DFT (r2SCAN) predicts that PtMn3Ti2C in No. 123 has a formation energy of 0.07 eV/atom.
r2SCAN+rVV10 predicts that AuLi3Na2O4 in No. 12 has a formation energy of -1.50 eV/atom.
DFT (r2SCAN) predicts that NbBiSr2O6 in No. 146 has a formation energy of -2.66 eV/atom.
DFT (r2SCAN) predicts that K3AsS4 in No. 161 has a formation energy of -1.03 eV/atom.
DFT (PBE) predicts that MoV2B4 in No. 71 has a formation energy of -0.67 eV/atom.
DFT (r2SCAN) gives Ta2H7SiAs3O18 in No. 7 a formation energy of -1.77 eV/atom.
DFT (r2SCAN) gives SrPt3Sb in I4mm a formation energy of -0.71 eV/atom.
r2SCAN+rVV10 predicts that CuKTe2 in No. 129 has a formation energy of -0.56 eV/atom.
DFT (r2SCAN) gives beta-HfMo2O8 in C2/c a formation energy of -2.55 eV/atom.
DFT (r2SCAN) predicts that Ni2BH in No. 140 has a formation energy of -0.10 eV/atom.
DFT-LDA predicts that LuSi in No. 63 has a formation energy of -0.88 eV/atom.
DFT (r2SCAN) predicts that GaCu4Ca in No. 187 has a formation energy of -0.21 eV/atom.
r2SCAN+rVV10 gives Tl2SiSe3 in No. 2 a formation energy of -0.55 eV/atom.
When MoO2Cl2 (phase not stated) is measured, the formation enthalpy is -727 kJ/mol, or -1.51 eV/atom (298 K, hydrolysis calorimetry). r2SCAN+rVV10 gives MoO2Cl2 in No. 42 a formation energy of -1.66 eV/atom.
DFT (PBEsol) gives Zn3Rh2Y in No. 28 a formation energy of -0.52 eV/atom.
r2SCAN+D4 predicts that (N2O4)(Br2) in P-1 has a formation energy of -0.13 eV/atom.